PBEsol run on orthorhombic Sc3Ni4Ge4 in Immm, no. 71, silicon incorporated on the germanium sublattice (9-fold site), 1 in 12 finished: near-Fermi-level density of states (DOS, window half-width ≈ 0.4 eV) = 0.556 states/eV per atom
PBEsol run on tetragonal Mg4Sc5Al in P4/mmm, no. 123, neutral scandium-on-aluminum antisite, 40-atom cell finished: near-Fermi-level density of states (DOS, window half-width ≈ 0.4 eV) = 1.099 states/eV per atom
PBEsol run on tetragonal Mg6CuGaO8 in P4/mmm, no. 123, neutral magnesium vacancy (site 1 of 3), 32-atom cell finished: near-Fermi-level density of states (DOS, window half-width ≈ 0.4 eV) = 0.134 states/eV per atom
LAK run on cubic Pd7Sn in Fm-3m, no. 225, antimony incorporated on the tin sublattice, 1 in 4 finished: near-Fermi-level density of states (DOS, window half-width ≈ 0.4 eV) = 1.042 states/eV per atom
r²SCAN+rVV10 run on hexagonal Zr3N2S in P6_3/mmc, no. 194 finished: near-Fermi-level density of states (DOS, window half-width ≈ 0.4 eV) = 0.287 states/eV per atom
PBEsol run on hexagonal ordered Ba0.5Sr0.5Pt4B in P6/mmm, no. 191, neutral platinum-on-boron antisite, 36-atom cell finished: near-Fermi-level density of states (DOS, window half-width ≈ 0.4 eV) = 0.530 states/eV per atom
HSE06 run on orthorhombic Hf5Co2Pt in Fmmm, no. 69, palladium incorporated on the platinum sublattice, 1 in 4 finished: near-Fermi-level density of states (DOS, window half-width ≈ 0.4 eV) = 0.714 states/eV per atom
LDA run on rhombohedral Sc4S in R-3m, no. 166, nitrogen incorporated on the sulfur sublattice, 1 in 7 finished: near-Fermi-level density of states (DOS, window half-width ≈ 0.4 eV) = 1.390 states/eV per atom
PBEsol run on tetragonal MnRh2Ga in P4/mmm, no. 123, aluminum incorporated on the gallium sublattice, 1 in 8 finished: near-Fermi-level density of states (DOS, window half-width ≈ 0.4 eV) = 0.481 states/eV per atom, spin polarization near EF = 57.48 %, total spin magnetic moment of the cell = 32.57 Bohr magnetons, maximum local spin moment = 3.474 Bohr magnetons
r²SCAN+D3(BJ) run on 2H-NbSe2 in P63/mmc, I substituting for Se, 1 in 16 (remark: doubtful: the cells may differ in a second way, such as a distortion that only some of them made, so their differences needn't come from the stated change) finished: near-Fermi-level density of states (DOS, window half-width ≈ 0.4 eV) = 0.555 states/eV per atom
r2SCAN run on tetragonal Y2HfPt3Si4 in P-4m2, no. 115, neutral interstitial hafnium, 30-atom cell finished: near-Fermi-level density of states (DOS, window half-width ≈ 0.4 eV) = 0.403 states/eV per atom
HSE06 run on tetragonal Zr2Ru3In in P4/mmm, no. 123 finished: near-Fermi-level density of states (DOS, window half-width ≈ 0.4 eV) = 0.295 states/eV per atom
N12 run on monoclinic La3Pd4 in P2_1/m, no. 11 finished: near-Fermi-level density of states (DOS, window half-width ≈ 0.4 eV) = 0.690 states/eV per atom
r²SCAN+SOC run on Ta2RhAl3 in P63/mmc, V substituting for Ta, 1 in 12 finished: near-Fermi-level density of states (DOS, window half-width ≈ 0.4 eV) = 0.571 states/eV per atom
OFR2 run on Rh3Sn4 in R-3m, Cu substituting for Rh (next to 2 Rh and 6 Sn), 1 in 12 finished: near-Fermi-level density of states (DOS, window half-width ≈ 0.4 eV) = 0.423 states/eV per atom
PBEsol run on rhombohedral Ca4RhAg3 in R-3m, no. 166, neutral calcium vacancy (next to 5 Ag, 6 Ca and 3 Rh), 32-atom cell finished: near-Fermi-level density of states (DOS, window half-width ≈ 0.4 eV) = 0.453 states/eV per atom
r2SCAN run on orthorhombic NpAu2Ge2 in Fmmm, no. 69 (remark: not the ground state) finished: near-Fermi-level density of states (DOS, window half-width ≈ 0.4 eV) = 0.327 states/eV per atom, spin polarization near EF = 20.56 %, maximum local spin moment = 3.904 Bohr magnetons
rVV10 run on AuSe6Br2 in P-1, Cl substituting for Br, 1 in 6 (remark: doubtful: the average over energy may be far from the value at the Fermi level itself, and can even change the other way) finished: near-Fermi-level density of states (DOS, window half-width ≈ 0.4 eV) = 0.328 states/eV per atom
PBEsol run on β-Hg in I4/mmm (remark: doubtful) finished: near-Fermi-level density of states (DOS, window half-width ≈ 0.4 eV) = 0.209 states/eV per atom
HSEsol run on hexagonal Ca2Zn3Al in P6_3/mmc, no. 194, magnesium incorporated on the zinc sublattice, 1 in 18 finished: near-Fermi-level density of states (DOS, window half-width ≈ 0.4 eV) = 0.329 states/eV per atom
r2SCAN run on orthorhombic Ta2MoVS8 in Pmm2, no. 25 finished: near-Fermi-level density of states (DOS, window half-width ≈ 0.4 eV) = 0.316 states/eV per atom, spin polarization near EF = -12.17 %, maximum local spin moment = 1.366 Bohr magnetons
r²SCAN+rVV10 run on cubic Mn2CoIn in F-43m, no. 216, zinc incorporated on the cobalt sublattice, 1 in 8 (remark: doubtful) finished: near-Fermi-level density of states (DOS, window half-width ≈ 0.4 eV) = 0.649 states/eV per atom, spin polarization near EF = -19.24 %, total spin magnetic moment of the cell = 0.346 Bohr magnetons, maximum local spin moment = 4.060 Bohr magnetons
r2SCAN run on hexagonal Zr2BTe in P6_3/mmc, no. 194 finished: near-Fermi-level density of states (DOS, window half-width ≈ 0.4 eV) = 0.416 states/eV per atom
PBEsol run on Sr3Ag8Sn in Cm, neutral Ar interstitial, 36-atom cell finished: near-Fermi-level density of states (DOS, window half-width ≈ 0.4 eV) = 0.409 states/eV per atom
TM run on monoclinic Sc3MoN4 in P2/c, no. 13 finished: near-Fermi-level density of states (DOS, window half-width ≈ 0.4 eV) = 0.199 states/eV per atom
SOGGA run on monoclinic Pt4PdNi3Ge8 in Cm, no. 8, copper incorporated on the nickel sublattice (site 3 of 3), 1 in 6 finished: near-Fermi-level density of states (DOS, window half-width ≈ 0.4 eV) = 0.319 states/eV per atom
r2SCAN run on Mn2Ge in Fmmm (remark: doubtful: the average over energy may be far from the value at the Fermi level itself, and can even change the other way) finished: near-Fermi-level density of states (DOS, window half-width ≈ 0.4 eV) = 0.652 states/eV per atom
r2SCAN run on tetragonal Ca2Mg3La in P4/mmm, no. 123, strontium incorporated on the lanthanum sublattice, 1 in 4 finished: near-Fermi-level density of states (DOS, window half-width ≈ 0.4 eV) = 0.879 states/eV per atom
vdW-DF-cx run on tetragonal Cu2BiO4 in I4_1/a, no. 88 finished: near-Fermi-level density of states (DOS, window half-width ≈ 0.4 eV) = 0.473 states/eV per atom, spin polarization near EF = 1.50 %, maximum local spin moment = 0.021 Bohr magnetons
BEEF-vdW run on AgSbTe2 in P-3m1, neutral Te-on-Ag antisite (site 1 of 2), 36-atom cell finished: near-Fermi-level density of states (DOS, window half-width ≈ 0.4 eV) = 0.491 states/eV per atom
r²SCAN+D3(BJ) run on 1T-VSe2 in P-3m1 finished: near-Fermi-level density of states (DOS, window half-width ≈ 0.4 eV) = 0.581 states/eV per atom, spin polarization near EF = 78.19 %, maximum local spin moment = 1.300 Bohr magnetons
PBEsol run on monoclinic ordered Y2HfAs2.5P0.5 in Cm, no. 8 finished: near-Fermi-level density of states (DOS, window half-width ≈ 0.4 eV) = 0.280 states/eV per atom, excess enthalpy over a mechanical mixture of P-3m1 Y2HfP3 and P-3m1 Y2HfAs3 = -0.919 meV per atom